{"compound": "spinel cobalt manganite", "method": "Boltzmann equation in r2SCAN+U", "κ_C/(κ_P + κ_C) at T = 300 K (r2SCAN+U phonon BTE) [%]": 2.48, "mean phonon Γ/ω at 300 K (r2SCAN+U BTE) [%]": 1.28}
{"compound": "Cs2LiLa(BO3)2", "space_group": "Pbcm, #57", "method": "r2SCAN", "B_0 [GPa]": 55}